DFT results

When regular Ge–Ge bond near the Ge(001)/GeO₂ interface (z = 1.1 Å into Ge, with z = 0 at interface 1) is calculated with TASK (remark: one site in one model; shallow levels aren't counted), the stable charge state throughout the Ge band gap is 0.00 e. When interstitial O near the Al₂O₃/Ge(001) interface (6.7 Å into the Ge from interface 2, the lower (001) face of Ge against Al2O3, bonded to 2 Ge at charge 0) is calculated with HSE (remark: one site in one model; shallow levels aren't counted), the stable charge state throughout the Ge band gap is 0.00 e. We ran TASK on a near-interface V_Si under pseudomorphic Ge on the (001) face of Si (site with 4 bonded Si neighbours, 3.4 Å into Si from interface 1) (remark: one site in one model; shallow levels aren't counted) and found that its stable charge state throughout the Ge band gap is -2 e.